DFT (PBE) gives YScTa2O8 (P2) (remark: doubtful: it includes the strain energy of another functional's geometry) a formation energy of -3.21 eV per atom.
rev-vdW-DF2 predicts that a free-standing 2D crystal of r-boron nitride (layer count 1) has a formation energy of -1.31 eV per atom.
r2SCAN+D3(BJ)-ATM predicts that ordered GaTe0.25Se0.5S0.25 (Cm) has a formation energy of -0.62 eV per atom.
SevenNet-0+D3(BJ) (machine-learned potential) predicts that ordered Hf0.25Zr0.25Ti0.5O2 (C222) has a formation energy of -3.26 eV per atom.
PBE+D3(BJ) predicts that a sheet of Mo2ReS6 (Cm) (1 layer) has a formation energy of -0.70 eV per atom.
LAK gives LiGaO2 (Pna21) (remark: doubtful: it includes the strain energy of another functional's geometry) a formation energy of -2.32 eV per atom.
PET-MAD-S 1.6+D3(BJ) (machine-learned potential) predicts that ordered In0.5Ga0.5S0.5Se0.5 (R3m) has a formation energy of -0.71 eV per atom.
PET-OMAD-S (machine-learned potential) predicts that Ru3Rh (Cmcm) has a formation energy of 0.02 eV per atom.
DFT (LDA) gives Cd3F2Br4 (I4/mmm) a formation energy of -1.37 eV per atom.
DFT (PBEsol) predicts that LiAgBiNbO6 (R3) has a formation energy of -1.59 eV per atom.
DFT (r2SCAN) gives ordered Hf1.5Ti0.5SiC3 (P31m) (remark: doubtful: it includes the strain energy of another functional's geometry) a formation energy of -0.35 eV per atom.
SCAN predicts that a free-standing 2D crystal of As2Se3 (arsenic(III) selenide) (C2/m) (layer count 1) (remark: doubtful: it includes the strain energy of another functional's geometry) has a formation energy of -0.09 eV per atom.
DFT (LDA) predicts that a sheet of BiSb3Te6 (remark: doubtful: it includes the strain energy of another functional's geometry) has a formation energy of -0.07 eV per atom.
SevenNet-l3i5 (machine-learned potential) predicts that La9Pd2Pt4 (P1) has a formation energy of -0.89 eV per atom.
DFT (LDA) predicts that ordered Si0.875Ge0.125 (P-43m) has a formation energy of 0.01 eV per atom.
PET-MAD-S 1.6 (machine-learned potential) predicts that Sn2AsI (R-3m) has a formation energy of -0.23 eV per atom.
Measurements on PbS (Fm-3m) find a formation enthalpy of -24 kcal/mol, or -0.52 eV/atom (galena, 298 K). PET-OMat-S (machine-learned potential) predicts that galena (lead sulphide) has a formation energy of -0.55 eV per atom.
DFT (r2SCAN) gives ordered LuSe0.25S0.75 (Pm-3m) a formation energy of -2.00 eV per atom.
DFT (PBE) predicts that Fe2AsI (P-6m2) (remark: doubtful: it includes the strain energy of another functional's geometry) has a formation energy of 0.23 eV per atom.
DFT (PBE) gives a sheet of rucklidgeite (PbBi2Te4) (R-3m) (1 layer) (remark: doubtful: it includes the strain energy of another functional's geometry) a formation energy of -0.29 eV per atom.
PET-OMat-S (machine-learned potential) predicts that WSBr (F-43m) has a formation energy of -0.62 eV per atom.
DFT (PBEsol) predicts that MgSnO2 (P21/m) has a formation energy of -1.89 eV per atom.
DFT (PBEsol) gives ZrNiAl-type YPdAl a formation energy of -0.88 eV per atom.
MACE-MPA-0+D3(BJ) (machine-learned potential) gives ordered Al0.75Ga0.25BNAs (P-6m2) (remark: doubtful: it relaxed to a cell whose proportions differ from the given one's by over 8%) a formation energy of -0.13 eV per atom.